Calculated properties

Calculations on Ta$_{2}$OsAl$_{3}$ in P6$_{3}$/mmc with r2SCAN yield a formation energy from the elements of -0.5 eV atom⁻¹.
With r2SCAN+rVV10, we obtain for the (01$\bar{1}$5) face of InOCl in R3m (remark: may be polar) a surface energy of 0.7 J m⁻².
Calculations on Al$_{3}$O$_{3}$(PO$_{4}$) in C2 with r2SCAN yield a formation energy from the elements of -3.0 eV atom⁻¹.
Calculations on MnCo$_{8}$ in I4/mmm with r2SCAN yield a ρ of 8.73 g/cm3, an E$_{coh}$ of 4.54 eV atom⁻¹ and a D(E$_{F}$) of 0.58 per eV per atom.